Computed values

[r2SCAN] tetragonal La2AgAu3Sn4 intermetallic (#115), neutral gold monovacancy (4-fold site), 30-site supercell, all Δμ = 0 relative to the elemental phases: defect formation energy = 1.2 eV
[HSE06] La5AgZn4 intermetallic, (110)-oriented film, thickness ~8 Å, Li replacing the outermost Ag atoms: electron work function = 3.1 eV
[DD-PBE0] cubic francium sodium thallium chloride Fr2NaTlCl6 (#225), neutral thallium-on-sodium antisite, cell size N_atoms = 40: calculated E_LUMO − E_HOMO = 3.577 eV
[HSE06] rhombohedral NiAg2Cu4 intermetallic (#160): calculated band gap = 0.0 eV
[r2SCAN] kesterite CZTSe (#82), sulfur atom occupying a selenium lattice site, 1 out of 20: unit cell dimension a = 5.685 angstrom, mean distance between the dopant and its 4 nearest neighbours = 2.348 angstrom, change in average atomic volume = -0.790 %
[rVV10] monoclinic magnesium manganese chloride Mg2MnCl6 (#12), 2D slab, layer count 1: electron band mass = 1.77 m₀
[PBEsol+DMFT] orthorhombic Ti3NbMn4 intermetallic (#47), cadmium atom occupying a manganese lattice site (next to 4 Nb and 4 Ti), 25% Cd-doped: highest long-lived on-site d-electron moment in the paramagnetic (PM) phase = 0.427 μ_B, maximum equal-time d-shell moment = 1.992 μ_B
[PBEsol+DMFT] rhombohedral C2Cr2N3Ti3 (#166), neutral titanium monovacancy (next to 3 C and 3 N), cell size N_atoms = 40: highest long-lived on-site d-electron moment in the paramagnetic (PM) phase = 2.411 μ_B, maximum equal-time d-shell moment = 2.839 μ_B
[PBEsol] tetragonal MgLaPd2Al intermetallic (#129), (100)-oriented surface, 10.7 Å thick film: surface energy = 1.1 J m⁻²
[r2SCAN] monoclinic As8Ge3Hg2Mg2Pb (#5): D_calc = 5.855 g/cm³, mean nearest-neighbour distance = 2.503 angstrom, unit cell dimension a = 8.519 angstrom, length of lattice vector b = 11.52 angstrom, cell parameter along the c axis = 8.523 angstrom, conventional-cell β = 90.03 °
[PET-OMAD-S (machine-learned potential)] tetragonal cadmium mercury telluride CdHg2Te3 (#119), (100)-oriented surface, 4.6 Å thick film: surface energy = 0.2 J m⁻²
[r2SCAN] tetragonal ordered Rb0.5Li0.5Cl (#129), neutral rubidium monovacancy, 32-site supercell, all Δμ = 0 relative to the elemental phases: defect formation energy = 5.7 eV
[r2SCAN] tetragonal ordered In0.4Ga0.4Al0.2As (#119): E_form = -0.4 eV atom⁻¹
[r2SCAN] YHSe2, neutral Y vacancy in a sheet, 32-atom cell: total magnetization of the cell = 1 μ_B, largest on-site spin moment = 0.153 μ_B
[rVV10] tetradymite-type Bi2SeTe2 (#166), silicon atom occupying a selenium lattice site, 1 out of 7: substitution energy = 2.8 eV
[HSE06] LaPtAuAl2 intermetallic, (100)-oriented film, roughly 9 angstroms thick, using the ordered phase's crystallographic axes, outermost aluminum atoms replaced by gallium: electron work function = 3.8 eV
[r2SCAN] Hf2CoAl8 (Cmmm), Pb substituting for Al (site 1 of 3), 1 in 24: substitution energy = 2.0 eV
[PBEsol] tetragonal GeHfS (#129), aluminum atom occupying a germanium lattice site, 1 out of 8: D(E) averaged from about 0.4 eV below to about 0.4 eV above EF = 0.169 states/eV per atom
[PBEsol] Fe6Co (I4/mmm), (001) surface, 9.8 Å film: magnetic moment per atom = 2.5 μB/atom
[MS-B86bl] rhombohedral hafnium niobium nitride Hf5NbN6 (#155), neutral niobium-on-hafnium antisite (site 2 of 2), 48-site supercell, all Δμ = 0 relative to the elemental phases (remark: doubtful: it includes the strain energy of another functional's geometry): defect formation energy = 1.4 eV
[rVV10] NbWS2Te2 (Cm), sheet, 1 layer: cleaving energy = 0.5 J m⁻²
[PBEsol] rhombohedral Sc4RuZnGa2 intermetallic (#166): D(E) averaged from about 0.2 eV below to about 0.2 eV above EF = 0.482 states/eV per atom, Hill shear modulus = 48.07 GPa, E_VRH = 124.8 GPa, second-order elastic constant C11 = 185.0 GPa, second-order elastic constant C12 = 72.51 GPa, second-order elastic constant C13 = 49.02 GPa
[r2SCAN] Ru2PtGa3 (P4/mmm), (101) surface, 8.6 Å film: mean nearest-neighbour distance = 2.502 angstrom, height difference between the highest and lowest nuclei in the film = 7.343 angstrom, shortest interatomic contact = 2.446 angstrom
[PBEsol] SrLa2Cu6 intermetallic, (10-10)-oriented film, thickness ≈ 13 Å, indexed as {11-20} in the underlying hexagonal cell, Li substituted for the outermost Cu: electron work function = 3.4 eV
[SCAN+rVV10] monoclinic Ag3Cu2LiP2S8 (#5) (remark: doubtful: it includes the strain energy of another functional's geometry): mixing enthalpy with respect to Aem2 Ag2CuPS4 and Aem2 Li2CuPS4 = -4.010 meV/atom
[GW (G0W0@r2SCAN)] Rb2ZnAsH (P21/m), Al substituting for Zn, 1 in 6: calculated widest band gap in the vicinity of the Fermi level = 1.451 eV, calculated E_LUMO − E_HOMO = 1.451 eV
[PBEsol+D3(BJ)] stannite CdCu2SiTe4, arsenic atom occupying a cadmium lattice site, 1 out of 4 (remark: doubtful: it includes the strain energy of another functional's geometry): substitution energy = 1.9 eV
[PBEsol] rhombohedral potassium sodium mercury arsenide K2Na2HgAs2 (#166): E_form = -0.4 eV atom⁻¹
[PBEsol] zirconium aluminum arsenide Zr6AlAs2, (10-10)-oriented film, roughly 13 angstroms thick, using the ordered phase's crystallographic axes, outermost zirconium atoms replaced by hafnium: mean nearest-neighbour distance = 2.754 angstrom, vertical distance between the top and bottom atoms = 10.85 angstrom, dNN between a substituted site and the rest of the film = 2.791 angstrom
[HSE06] monoclinic Ag2Au2Sn intermetallic (#8): calculated band gap = 0.0 eV
[rMS-RPBEl] tetragonal Br2Cl4Cs2Ir (#139), (101)-oriented surface, 11.9 Å thick film: electron work function = 5.4 eV
[BEEF-vdW] Ti3Pd (Pm-3n), V substituting for Ti, 1 in 24 (remark: doubtful: it includes the strain energy of another functional's geometry): substitution energy = 0.2 eV